{"compound": "Ga for Si in plane 3 (site 4, with 4 Si as neighbours) at a contact of amorphous Ti0.50Si0.50 on Si, sample 14", "method": "r2SCAN (VASP, relaxed, force limit: 0.01)", "bulk-to-site segregation energy [eV]": -0.882, "electron SBH shift [eV]": 0.296, "volume change on adding the dopant [Å³]": 1.29}
{"compound": "C in a void of the film (site 1, with no as neighbours) at a contact of amorphous Ti0.33Si0.67 on Si, sample 2", "method": "r2SCAN (VASP, relaxed)", "bulk-to-site segregation energy [eV]": 0.373, "electron SBH shift [eV]": -0.149, "volume change on adding the dopant [Å³]": -13.3}
{"compound": "oxygen on a monolayer of Pt on Au(111) at +2% strain", "method": "the mean of r2SCAN and BEEF-vdW", "ΔE_ads(O, θ = 1/4 ML) [eV]": -1.73, "adsorption energy of oxygen on increasing the coverage from 1/4 to 1/2 ML [eV]": -1.19, "differential adsorption energy of oxygen on going from 1/2 to 1 monolayer [eV]": 0.0966, "work function at 1/4 ML relative to the clean surface [eV]": -0.02, "surface-normal vibrational wavenumber of O at 1/4 ML [cm⁻¹]": 348, "E(swapped) − E(unswapped) for the top two layers under oxygen [eV atom⁻¹]": 0.40}
{"compound": "germanium diffusion via Si⁰–Si²⁺–O in Si(001)/SiO2 interface model A (entry 4, d(Si–Si) = 2.37 Å, ∠Si–O–Si = 126°)", "method": "PET-MAD (a learned potential)", "reaction energy of the hop [eV]": 1.09, "migration barrier height ΔE_m [eV]": 1.65}
{"compound": "Σ11(113) CSL boundary in Rh decorated with B in interstice 1 and H in interstice 2", "method": "PET-MAD (a learned potential, grain ang: 18, relaxed ang: 13)", "E_seg per defect [eV]": -0.404, "grain boundary energy [J/m²]": -0.653, "excess volume [Å]": 0.681}
{"compound": "single N atom moving along the O–Si⁴⁺–O linkage around site 10 (θ(Si–O–Si) = 137°, 121°) at the model B Si(001)–SiO2 interface", "method": "PET-MAD (a learned potential)", "reaction energy of the hop [eV]": 0.645, "migration barrier height ΔE_m [eV]": 2.04}
{"compound": "As_Si at the a-Ti0.50Si0.50/Si contact (plane 2, site 1, 4 Si neighbours, sample 1)", "method": "a tunnelling model on r2SCAN (our DFT code, unrelaxed)", "log₁₀[ρ_c/(Ω cm²)]": -9.46}
{"compound": "O hopping along O-Si⁴⁺-O at a Si(001)/SiO2 interface, model A (around 21: Si-O-Si 144° and 139°)", "method": "PET-MAD (a learned potential)", "reaction energy of the hop [eV]": 0.128, "migration barrier height ΔE_m [eV]": 0.73}
{"compound": "Si hopping along O-Ge(for Si⁴⁺)-O at a Si(110)/SiO2 interface, model D (around 28: Si-O-Si 158° and 135°) at +4.5% strain", "method": "PET-MAD (a learned potential)", "form. energy w.r.t. the atom in c-Si [eV]": 2.18, "reaction energy of the hop [eV]": -0.788}
{"compound": "Cs migration along O-Al-O (Al substituting for Si⁴⁺) in amorphous SiO2 (model A, around site 79, Si-O-Si angles 137° and 138°)", "method": "r2SCAN (CP2K, relaxed, mesh: 1)", "form. energy w.r.t. the atom in c-Si [eV]": -11.6, "reaction energy of the hop [eV]": 0.231}
{"compound": "Σ = 13 (510) CSL boundary in copper (second configuration) whose tight site is occupied by a substitutional sulfur impurity", "method": "PET-MAD (a learned potential)", "E_seg per defect [eV]": -1.33, "grain boundary energy [J/m²]": 0.383, "excess volume [Å]": 0.700}
{"compound": "O/Tc(0001)", "method": "r2SCAN (our DFT code, four layers)", "ΔE_ads(O, θ = 1/4 ML) [eV]": -3.77, "adsorption energy of oxygen on increasing the coverage from 1/4 to 1/2 ML [eV]": -3.54, "differential adsorption energy of oxygen on going from 1/2 to 1 monolayer [eV]": -2.95, "work function at 1/4 ML relative to the clean surface [eV]": 0.29, "surface-normal vibrational wavenumber of O at 1/4 ML [cm⁻¹]": 525}
{"compound": "substitutional Se on the Si site (site 4, 4 Ti and 2 Ge neighbors) in the amorphous Ti0.50(Si,Ge)0.50 contact film on Si0.5Ge0.5 (sample 14)", "method": "HSE06 + spin-orbit coupling", "bulk-to-site segregation energy [eV]": -2.23, "electron SBH shift [eV]": 0.112}
{"compound": "C-doped Cu Σ3(112) grain boundary (interstitial site 1)", "method": "PET-MAD (a learned potential)", "E_seg per defect [eV]": -0.206, "grain boundary energy [J/m²]": 0.445, "excess volume [Å]": 0.411}
{"compound": "B_Si at the a-Ti0.50Si0.50/Si contact (plane 3, site 1, 4 Si neighbours, sample 9)", "method": "a tunnelling model on r2SCAN (VASP, relaxed)", "log₁₀[ρ_c/(Ω cm²)]": -8.98}
{"compound": "Σ11(113) CSL boundary in Rh decorated with C in interstice 1 and H in interstice 2", "method": "PET-MAD (a learned potential)", "E_seg per defect [eV]": -0.0506, "grain boundary energy [J/m²]": 0.293, "excess volume [Å]": 0.724}
{"compound": "interfacial C migration in Si(110)/SiO2 at ε = +4.0% (model A, O–Si⁴⁺–O path around site 8, θ(Si–O–Si) = 129° and 153°)", "method": "HSE06 (VASP, on a learned potential's structure)", "reaction energy of the hop [eV]": -0.653, "migration barrier height ΔE_m [eV]": 1.97}
{"compound": "Si hopping along O-Si⁴⁺-O in amorphous SiO2, model E (around 25: Si-O-Si 120° and 124°) at +1.5% strain", "method": "HSE06 hybrid DFT", "reaction energy of the hop [eV]": 0.516, "migration barrier height ΔE_m [eV]": 1.63}
{"compound": "oxidative addition of the H3C–SnH3 bond to C(OH)(CH3)", "method": "CCSD(T) at the basis limit", "activation barrier for insertion [kJ mol⁻¹]": 42.63, "ΔE_r [kJ mol⁻¹]": -232.18, "singlet-triplet energy gap ΔE_ST of the attacker [kJ mol⁻¹]": 130.64}
{"compound": "atomic oxygen on the Re monolayer supported on W(110)", "method": "PET-MAD (a learned potential)", "ΔE_ads(O, θ = 1/4 ML) [eV]": -4.11, "adsorption energy of oxygen on increasing the coverage from 1/4 to 1/2 ML [eV]": -4.10, "differential adsorption energy of oxygen on going from 1/2 to 1 monolayer [eV]": -3.56, "surface-normal vibrational wavenumber of O at 1/4 ML [cm⁻¹]": 485}
{"compound": "aluminum dopant occupying germanium site 4 in atomic plane 2, surrounded by 1 Ti, 3 Ge and 1 Si atoms, in sample 4 of the interface between Si0.5Ge0.5 and amorphous Ti0.33(Si,Ge)0.67", "method": "r2SCAN (our DFT code, on VASP's structure)", "bulk-to-site segregation energy [eV]": -0.876, "electron SBH shift [eV]": 0.296}
{"compound": "oxygen on a monolayer of Rh on Ir(111), after 50 L of O2 at 450 K", "method": "kinetic Monte Carlo on the mean of r2SCAN and BEEF-vdW", "θ_O [ML]": 0.50}
{"compound": "B migration in the +1 charge state along the O–Si⁴⁺–O path at a thick, rough Si(001)/SiO2 interface (model C, around site 24, Si–O–Si angles 136° and 125°)", "method": "PET-MAD (a learned potential)", "reaction energy of the hop [eV]": -0.365, "migration barrier height ΔE_m [eV]": 2.18}
{"compound": "Si²⁺–O–Si³⁺ diffusion path of Ga across bridge 19 (Si–O–Si = 148°) at the -1.2%-strained Si(001)–SiO2 interface (model B)", "method": "HSE06 (VASP, on relaxed structures)", "form. energy w.r.t. the atom in c-Si [eV]": 2.68, "reaction energy of the hop [eV]": 2.28}